hybrid DFT (HSE06) predicts that a two-Si-coordinated N dangling bond with extra F near the interface of Si3N4 and the polar faces of GaN (2.7 Å into the amorphous Si3N4 from interface 1, the Ga face, (0001), of GaN against Si3N4) (remark: one site in one model; the passivant doesn't stay bonded at the defect; the defect moves or rebonds away from this site; this method missed its lab check) has an isotropic N-14 hyperfine coupling of the atom with the most spin (charge state -1) of 41.7 MHz.